Calculated properties

4H-silicon carbide in #186, complex formed by silicon-site scandium and a fluorine interstitial, 4H polytype, charge -2, Cs symmetry, atom: the defect's F, with 3 Si, 1 Sc and 4 C as neighbours by DFT-r2SCAN -> largest principal self-force constant with all other atoms frozen 16.8 eV/Å², second-largest eigenvalue of the single-atom Hessian (all other atoms frozen) 16.6 eV/Å², on-site force constant along the softest direction (all other atoms fixed) 10.8 eV/Å²
bixbyite indium oxide, complex formed by indium-site silicon and a native oxygen interstitial, charge +1, C1 symmetry, atom: the defect's O, with 1 O and 1 Si as neighbours by DFT-r2SCAN -> largest principal self-force constant with all other atoms frozen 33.2 eV/Å², second-largest eigenvalue of the single-atom Hessian (all other atoms frozen) 15.3 eV/Å², on-site force constant along the softest direction (all other atoms fixed) 4.24 eV/Å²
hafnium oxide (HfO2) in #29, complex formed by hafnium-site yttrium and a hydrogen interstitial, charge +1, C1 symmetry, atom: the defect's H, with 1 O and 2 Hf as neighbours by DFT-r2SCAN -> largest principal self-force constant with all other atoms frozen 45.5 eV/Å², second-largest eigenvalue of the single-atom Hessian (all other atoms frozen) 3.29 eV/Å², on-site force constant along the softest direction (all other atoms fixed) 1.83 eV/Å², harmonic zero-point energy difference (H minus D) 91 meV